Computed values

1. cerium-doped ZrO2 in the polar Pca2_1 phase, Ce on 12.5% of cation sites, (001)-oriented film at +2% biaxial strain, single Zr28Ce4O64 special quasirandom structure: DFT-LDA (remark: not checked against measurements) unit-cell dimension a 5.348 Å, b 5.169 Å, unit-cell dimension along the c axis 5.020 Å
2. hexagonal tungsten carbide (WC) (space group P-6m2), WC prototype: RPBE length of lattice vector a 2.933 Å, length of lattice vector c 2.857 Å [measured: a = 2.91, c = 2.84 Å (hexagonal)]